formula; space group; method; remark; result
Y(NH3)(BH4)3; Cmc21; r²SCAN+rVV10; -; mass density 1.45 g/cm3
Pd6Bi; R-3m; r²SCAN; elastically unstable; mass density 12.4 g/cm3
Sr2Pd4AgBi3; P-4m2; r²SCAN+rVV10; -; mass density 9.23 g/cm3
IrLa3; #62; r²SCAN; elastically unstable; mass density 7.94 g/cm3
FePt3Zn2; P4/mmm; r²SCAN; elastically unstable; mass density 15 g/cm3
BrCl4GaSn; #12; r²SCAN+rVV10; -; mass density 2.99 g/cm3
CoO3Ra; #194; r²SCAN+U; -; "mass density 7.89 g/cm3; formation enthalpy with spin-orbit coupling -1.898 eV/atom"
Cr3InS5; #12; r²SCAN; -; mass density 4.16 g/cm3
BaSr2In2O6; I4mm; r²SCAN; -; mass density 5.96 g/cm3
I6Li2U; #163; r²SCAN+rVV10; -; mass density 5.18 g/cm3
SnP3O9; P312; r²SCAN; -; mass density 2.78 g/cm3
SrNiO3 (strontium nickelate); #186; r²SCAN+U; -; mass density 5.39 g/cm3
AtF2Rb; #166; r²SCAN; -; mass density 4.65 g/cm3
F6FeZr; #71; r²SCAN+U; -; mass density 3.20 g/cm3
Ni3Sb4U3; #220; r²SCAN; -; mass density 10.9 g/cm3
Ba2AgIn4Ga3; P-4m2; r²SCAN; -; mass density 6.62 g/cm3